First-principles data

| crystal | symmetry | system | functional | remark | result |
|---|---|---|---|---|---|
| Cl₆CsKTa | I4̄m2 | - | DFT-LDA | doubtful: the average over energy may be far from the value at the Fermi level itself, and can even change the other way | DOS near EF (about ±0.4 eV) 0.549 states/eV per atom |
| Co | Fm-3m | neutral Co interstitial, 27-atom cell | DFT (PBEsol) | doubtful | DOS near EF (about ±0.4 eV) 1.107 states/eV per atom; total magnetic moment per cell 43.28 μ_B |
| Al7Mo | Pm-3 | neutral H interstitial, 32-atom cell | DFT (PBE) | - | DOS near EF (about ±0.4 eV) 0.270 states/eV per atom |
| C₆Y | P6₃/mmc | neutral Vac_C defect, 42 atoms per supercell | vdW-DF | - | DOS near EF (about ±0.4 eV) 0.215 states/eV per atom |
| CoFe₂Ni | P4/mmm | Zn_Co defect, 25% Zn doping | DFT-LDA | - | DOS near EF (about ±0.4 eV) 1.172 states/eV per atom; spin polarisation near the Fermi level -69.67 %; total magnetic moment per cell 29.19 μ_B; highest spin magnetic moment among all atomic sites 2.694 μ_B |
| hexagonal B₂V | - | - | DFT-LDA | - | DOS near EF (about ±0.4 eV) 0.381 states/eV per atom |
| C₅Ta₃Ti₂ | C2/m | neutral Vac_Ta defect (site 1 of 2), 30 atoms per supercell | DFT-LDA | - | DOS near EF (about ±0.4 eV) 0.257 states/eV per atom |
| WB4 | Immm | Ta substituting for W, under +1.5% of biaxial strain in the (001) plane, 1 in 6 | DFT (PBE) | - | DOS near EF (about ±0.4 eV) 0.137 states/eV per atom |
| MoWSi4 | Cmmm | - | DFT (PBE) | - | DOS near EF (about ±0.4 eV) 0.131 states/eV per atom; isotropic shear modulus μ (Hill approximation) 185.0 GPa; polycrystalline Young's modulus (Hill) 429.9 GPa; highest zone-center phonon frequency of the computed cell 428.9 1/cm; orientationally averaged unscreened plasma frequency 2.527 eV; mean ρ0 × λ over crystal directions 50.96 10⁻¹⁶ Ω m² |
| Pt2SSe3 | Pm | - | GFN1-xTB (tight binding) | doubtful: it relaxed to a cell whose proportions differ from the given one's by over 8% | DOS near EF (about ±0.4 eV) 0.147 states/eV per atom |
| AuYZn₄ | P6/mmm | Ag_Au defect, 25% Ag doping | WC | - | DOS near EF (about ±0.4 eV) 0.425 states/eV per atom |
| CGe₂Si₃ | Cm | B_C defect (site 1 of 2), 1 of 6 replaced | DFT (PBEsol) | - | DOS near EF (about ±0.4 eV) 0.130 states/eV per atom |
| O₄TiV | Cm | - | PW91 | - | DOS near EF (about ±0.4 eV) 0.318 states/eV per atom; spin polarisation near the Fermi level 87.14 %; highest spin magnetic moment among all atomic sites 1.141 μ_B |
| Al3In | R-3m | Pb substituting for In, under -1.5% of biaxial strain in the (111) plane, 1 in 9 | AM05 | - | DOS near EF (about ±0.4 eV) 0.438 states/eV per atom |
| Hf | Fm3̄m | neutral Cᵢ defect, 27 atoms per supercell | DFT (PBE) | - | DOS near EF (about ±0.4 eV) 1.343 states/eV per atom |
| CdPbTe₂ | R3̄m | neutral Cd_Te defect, 28 atoms per supercell | DFT (PBEsol) | - | DOS near EF (about ±0.4 eV) 0.256 states/eV per atom |